Simulation summary

BiCuO$_{3}$ (P2$_{1}$/c, monoclinic) by r2SCAN => single-axis rms displacement u$_{rms}$ (Bi, 0 K) 0.033 Å, single-axis rms displacement u$_{rms}$ (Cu, 0 K) 0.039 Å, single-axis rms displacement u$_{rms}$ (O, 0 K) 0.059 Å
SrCuSi4O10 (P4/ncc) by r2SCAN => single-axis rms displacement u$_{rms}$ (Sr, 0 K) 0.042 Å, single-axis rms displacement u$_{rms}$ (Cu, 0 K) 0.040 Å, single-axis rms displacement u$_{rms}$ (Si, 0 K) 0.042 Å, single-axis rms displacement u$_{rms}$ (O, 0 K) 0.064 Å
AuAlTe (C2/m, monoclinic) by r²SCAN+rVV10 => single-axis rms displacement u$_{rms}$ (Au, 0 K) 0.037 Å, single-axis rms displacement u$_{rms}$ (Al, 0 K) 0.053 Å, single-axis rms displacement u$_{rms}$ (Te, 0 K) 0.040 Å
Fe$_{5}$O$_{8}$ (C2/m, monoclinic) by r²SCAN+U => single-axis rms displacement u$_{rms}$ (Fe, 0 K) 0.040 Å, single-axis rms displacement u$_{rms}$ (O, 0 K) 0.055 Å
NdNi₂Ge₂ (I4/mmm) by r2SCAN => single-axis rms displacement u$_{rms}$ (Nd, 0 K) 0.034 Å, single-axis rms displacement u$_{rms}$ (Ni, 0 K) 0.047 Å, single-axis rms displacement u$_{rms}$ (Ge, 0 K) 0.041 Å
KH$_{4}$F$_{5}$ (I4$_{1}$/a, tetragonal) by r2SCAN => single-axis rms displacement u$_{rms}$ (K, 0 K) 0.068 Å, single-axis rms displacement u$_{rms}$ (H, 0 K) 0.139 Å, single-axis rms displacement u$_{rms}$ (F, 0 K) 0.089 Å
ordered BeSe$_{0.5}$S$_{0.5}$ (I$\bar{4}$2d, tetragonal) by r2SCAN => single-axis rms displacement u$_{rms}$ (Be, 0 K) 0.066 Å, single-axis rms displacement u$_{rms}$ (Se, 0 K) 0.038 Å, single-axis rms displacement u$_{rms}$ (S, 0 K) 0.046 Å
Sc$_{2}$O$_{2}$Se (P6$_{3}$/mmc, hexagonal) by r2SCAN => single-axis rms displacement u$_{rms}$ (Sc, 0 K) 0.041 Å, single-axis rms displacement u$_{rms}$ (O, 0 K) 0.054 Å, single-axis rms displacement u$_{rms}$ (Se, 0 K) 0.038 Å
LaMgCuP$_{2}$ (P3m1, trigonal) by r2SCAN => single-axis rms displacement u$_{rms}$ (La, 0 K) 0.035 Å, single-axis rms displacement u$_{rms}$ (Mg, 0 K) 0.056 Å, single-axis rms displacement u$_{rms}$ (Cu, 0 K) 0.054 Å, single-axis rms displacement u$_{rms}$ (P, 0 K) 0.050 Å
Cs₃Sr₂USe₆ (C2/m) by r²SCAN+rVV10 => single-axis rms displacement u$_{rms}$ (Cs, 0 K) 0.049 Å, single-axis rms displacement u$_{rms}$ (Sr, 0 K) 0.044 Å, single-axis rms displacement u$_{rms}$ (U, 0 K) 0.030 Å, single-axis rms displacement u$_{rms}$ (Se, 0 K) 0.046 Å
SrAgP (P6$_{3}$/mmc, hexagonal) by r2SCAN => single-axis rms displacement u$_{rms}$ (Sr, 0 K) 0.044 Å, single-axis rms displacement u$_{rms}$ (Ag, 0 K) 0.043 Å, single-axis rms displacement u$_{rms}$ (P, 0 K) 0.054 Å
Ca$_{6}$SeS$_{5}$ (C2/m, monoclinic) by r2SCAN => single-axis rms displacement u$_{rms}$ (Ca, 0 K) 0.051 Å, single-axis rms displacement u$_{rms}$ (Se, 0 K) 0.042 Å, single-axis rms displacement u$_{rms}$ (S, 0 K) 0.052 Å
Y3SbO3 (C2/m) by r2SCAN => single-axis rms displacement u$_{rms}$ (Y, 0 K) 0.038 Å, single-axis rms displacement u$_{rms}$ (Sb, 0 K) 0.037 Å, single-axis rms displacement u$_{rms}$ (O, 0 K) 0.058 Å
Fr$_{2}$AgCmCl$_{6}$ (Fm$\bar{3}$m, cubic) by r²SCAN+rVV10 => single-axis rms displacement u$_{rms}$ (Fr, 0 K) 0.047 Å, single-axis rms displacement u$_{rms}$ (Ag, 0 K) 0.049 Å, one-dimensional rms displacement of Cm at 0 K 0.035 Å, single-axis rms displacement u$_{rms}$ (Cl, 0 K) 0.072 Å
PdP2 (C2/c) by r2SCAN => single-axis rms displacement u$_{rms}$ (Pd, 0 K) 0.034 Å, single-axis rms displacement u$_{rms}$ (P, 0 K) 0.044 Å
Ga$_{2}$Te$_{5}$ (C2/m, monoclinic) by r²SCAN+rVV10 => single-axis rms displacement u$_{rms}$ (Ga, 0 K) 0.048 Å, single-axis rms displacement u$_{rms}$ (Te, 0 K) 0.043 Å
InAl$_{3}$(BO$_{3}$)$_{4}$ (R32, rhombohedral) by r2SCAN => single-axis rms displacement u$_{rms}$ (In, 0 K) 0.034 Å, single-axis rms displacement u$_{rms}$ (Al, 0 K) 0.042 Å, single-axis rms displacement u$_{rms}$ (B, 0 K) 0.049 Å, single-axis rms displacement u$_{rms}$ (O, 0 K) 0.051 Å
FeCo$_{3}$Al$_{4}$ (P4/mmm, tetragonal) by r2SCAN => single-axis rms displacement u$_{rms}$ (Fe, 0 K) 0.040 Å, single-axis rms displacement u$_{rms}$ (Co, 0 K) 0.037 Å, single-axis rms displacement u$_{rms}$ (Al, 0 K) 0.046 Å
Na$_{5}$Gd$_{4}$Si$_{4}$O$_{16}$F (I$\bar{4}$, tetragonal) by r2SCAN => single-axis rms displacement u$_{rms}$ (Na, 0 K) 0.071 Å, single-axis rms displacement u$_{rms}$ (Gd, 0 K) 0.031 Å, single-axis rms displacement u$_{rms}$ (Si, 0 K) 0.041 Å, single-axis rms displacement u$_{rms}$ (O, 0 K) 0.059 Å, single-axis rms displacement u$_{rms}$ (F, 0 K) 0.064 Å
BaSrAuSb (F-43m) by r²SCAN+rVV10 => single-axis rms displacement u$_{rms}$ (Ba, 0 K) 0.042 Å, single-axis rms displacement u$_{rms}$ (Sr, 0 K) 0.049 Å, single-axis rms displacement u$_{rms}$ (Au, 0 K) 0.050 Å, single-axis rms displacement u$_{rms}$ (Sb, 0 K) 0.042 Å
L12 Fe3Ga (Pm-3m) by r2SCAN => single-axis rms displacement u$_{rms}$ (Fe, 0 K) 0.040 Å, single-axis rms displacement u$_{rms}$ (Ga, 0 K) 0.038 Å
Pd$_{3}$S (Cmcm, orthorhombic) by r2SCAN => single-axis rms displacement u$_{rms}$ (Pd, 0 K) 0.040 Å, single-axis rms displacement u$_{rms}$ (S, 0 K) 0.047 Å
Ba$_{2}$LaAg$_{5}$S$_{6}$ (C2/m, monoclinic) by r2SCAN => single-axis rms displacement u$_{rms}$ (Ag, 0 K) 0.050 Å, single-axis rms displacement u$_{rms}$ (Ba, 0 K) 0.041 Å, single-axis rms displacement u$_{rms}$ (La, 0 K) 0.036 Å, single-axis rms displacement u$_{rms}$ (S, 0 K) 0.054 Å
ThIrGa (P$\bar{6}$2m, hexagonal) by r2SCAN => single-axis rms displacement u$_{rms}$ (Th, 0 K) 0.029 Å, single-axis rms displacement u$_{rms}$ (Ir, 0 K) 0.033 Å, single-axis rms displacement u$_{rms}$ (Ga, 0 K) 0.042 Å
Rb3NaTh2S6 (C2/m) by r²SCAN+rVV10 => single-axis rms displacement u$_{rms}$ (Rb, 0 K) 0.052 Å, single-axis rms displacement u$_{rms}$ (Na, 0 K) 0.076 Å, single-axis rms displacement u$_{rms}$ (Th, 0 K) 0.031 Å, single-axis rms displacement u$_{rms}$ (S, 0 K) 0.055 Å
Ca$_{2}$GaRhO$_{5}$ (Cmc2$_{1}$, orthorhombic) by r2SCAN => single-axis rms displacement u$_{rms}$ (Ca, 0 K) 0.047 Å, single-axis rms displacement u$_{rms}$ (Ga, 0 K) 0.037 Å, single-axis rms displacement u$_{rms}$ (Rh, 0 K) 0.030 Å, single-axis rms displacement u$_{rms}$ (O, 0 K) 0.054 Å
VRh (Cmmm) by r2SCAN => single-axis rms displacement u$_{rms}$ (V, 0 K) 0.041 Å, single-axis rms displacement u$_{rms}$ (Rh, 0 K) 0.033 Å
Ba$_{4}$ZrSe$_{6}$ (R$\bar{3}$c, rhombohedral) by r²SCAN+rVV10 => single-axis rms displacement u$_{rms}$ (Ba, 0 K) 0.041 Å, single-axis rms displacement u$_{rms}$ (Zr, 0 K) 0.040 Å, single-axis rms displacement u$_{rms}$ (Se, 0 K) 0.045 Å
GeSb$_{4}$Te$_{6}$S (P$\bar{3}$m1, trigonal) by r²SCAN+rVV10 => single-axis rms displacement u$_{rms}$ (Ge, 0 K) 0.053 Å, single-axis rms displacement u$_{rms}$ (Sb, 0 K) 0.044 Å, single-axis rms displacement u$_{rms}$ (Te, 0 K) 0.041 Å, single-axis rms displacement u$_{rms}$ (S, 0 K) 0.064 Å
Rb$_{2}$Tl$_{2}$PdO$_{6}$ (C2/m, monoclinic) by r2SCAN => single-axis rms displacement u$_{rms}$ (Rb, 0 K) 0.050 Å, single-axis rms displacement u$_{rms}$ (Tl, 0 K) 0.032 Å, single-axis rms displacement u$_{rms}$ (Pd, 0 K) 0.031 Å, single-axis rms displacement u$_{rms}$ (O, 0 K) 0.057 Å
MgVF$_{4}$ (Cmmm, orthorhombic) by r²SCAN+U => single-axis rms displacement u$_{rms}$ (Mg, 0 K) 0.050 Å, single-axis rms displacement u$_{rms}$ (V, 0 K) 0.041 Å, single-axis rms displacement u$_{rms}$ (F, 0 K) 0.061 Å
SmBi$_{2}$O$_{4}$Cl (P4/mmm, tetragonal) by r2SCAN => single-axis rms displacement u$_{rms}$ (Sm, 0 K) 0.032 Å, single-axis rms displacement u$_{rms}$ (Bi, 0 K) 0.030 Å, single-axis rms displacement u$_{rms}$ (O, 0 K) 0.056 Å, single-axis rms displacement u$_{rms}$ (Cl, 0 K) 0.067 Å